{"compound": "BaGa₂Br₆", "space_group": "R3, #146", "method": "r2SCAN+rVV10", "energy separation between the two highest valence bands [eV]": 0.95}
{"compound": "Tl₂ZnBr₃Cl", "space_group": "P2₁/m, #11", "method": "r2SCAN+rVV10", "energy separation between the two highest valence bands [eV]": 0.15}
{"compound": "CsZnBe3F9", "space_group": "P-6c2", "method": "DFT (r2SCAN)", "energy separation between the two highest valence bands [eV]": 0.00}
{"compound": "SrPtSeO₆", "space_group": "P312, #149", "method": "DFT (r2SCAN)", "energy separation between the two highest valence bands [eV]": 0.14}
{"compound": "Cd₃(AsO₄)₂", "space_group": "P2₁/c, #14", "method": "DFT (r2SCAN)", "energy separation between the two highest valence bands [eV]": 0.00}
{"compound": "BaSr2Al2P4", "space_group": "C2/m", "method": "r2SCAN+rVV10", "energy separation between the two highest valence bands [eV]": 0.36}
{"compound": "Zr₅Ti₇O₂₄", "space_group": "P2, #3", "method": "DFT (r2SCAN)", "energy separation between the two highest valence bands [eV]": 0.00}
{"compound": "C₅H₆OS₂", "space_group": "Pna2₁, #33", "method": "r2SCAN+rVV10", "energy separation between the two highest valence bands [eV]": 0.00}